{"formula": "hydroxylated monoclinic HfO2(001) surface (7.6 bridging OH/nm²)", "case": "surface O atom (bonded to H and 2 Hf, and to Ta of the adsorbate; 0.1 Å above the adsorbate-free surface's top heavy atom) beside the adsorbed product of the step O-H* + Ta(NtBu)(NEt2)3 → O-Ta(NtBu)(NEt2)2* + HNEt2, adsorbate coverage of 0.95 per nm²", "xc": "r2SCAN ΔSCF on r2SCAN+rVV10 geometries", "remark": "its lab check passed, but had no case like this; the product may have lower forms", "O 1s binding energy (referenced to the vacuum level of the adsorbate-free surface, calibrated to one measured line) [eV]": 537.27, "oxygen 1s core-electron binding energy shift (ΔCEBE) from the same level in the substrate [eV]": 1.97, "O 1s CLS in the initial-state approximation, relative to the substrate peak [eV]": 1.13, "final-state relaxation term in BE(O 1s) − BE(substrate O 1s) [eV]": 0.84}
{"formula": "α-cristobalite SiO2(101) with 4.9 Q³ silanols/nm²", "case": "surface O atom (bonded to H and Si, and to Y of the adsorbate; donating an H bond to O; 0.1 Å below the adsorbate-free surface's top heavy atom) beside the adsorbed product of the step O-Y(C5H5)2* + O3 → O-Y(C5H5)(C5H5O3)* (earlier: YCp3 binds at O-H and loses Cp as CpH), adsorbate coverage of 0.61 per nm²", "xc": "PBEsol ΔSCF on r2SCAN+rVV10 geometries", "remark": "its lab check passed, but had no case like this; the product may have lower forms", "O 1s binding energy (referenced to the vacuum level of the adsorbate-free surface, calibrated to one measured line) [eV]": 539.07, "oxygen 1s core-electron binding energy shift (ΔCEBE) from the same level in the substrate [eV]": 1.12}
{"formula": "hydroxylated ZnO(10-10) surface of wurtzite with 3.0 terminal OH, 3.0 bridging OH and 3.0 H2O molecules per nm²", "case": "surface O atom (bonded to Zn, and to Ti of the adsorbate; 0.1 Å above the adsorbate-free surface's top heavy atom) beside the adsorbed product of the step O-H* + Ti(OiPr)4 → O-Ti(OiPr)3* + iPrOH, adsorbate coverage of 0.75 per nm²", "xc": "PBEsol ΔSCF on r2SCAN+rVV10 geometries", "remark": "its lab check passed, but had no case like this; the product may have lower forms", "O 1s binding energy (referenced to the vacuum level of the adsorbate-free surface, calibrated to one measured line) [eV]": 534.62, "oxygen 1s core-electron binding energy shift (ΔCEBE) from the same level in the substrate [eV]": -0.43}
{"formula": "surface-hydroxylated (0001) α-Al2O3 (areal density of bridging OH = 15.3 nm⁻²)", "case": "O atom (in a molecule with no bond to the surface; bonded to H and C; accepting an H bond from O, donating an H bond to O) of intact adsorbed 2,2,6,6-tetramethyl-3,5-heptanedione (enol), adsorbate coverage of 0.73 per nm²", "xc": "HSE06 ΔSCF on r2SCAN+rVV10 geometries", "remark": "its lab check passed, but had no case like this", "O 1s binding energy (referenced to the vacuum level of the adsorbate-free surface, calibrated to one measured line) [eV]": 538.07, "oxygen 1s core-electron binding energy shift (ΔCEBE) from the same level in the substrate [eV]": 3.91}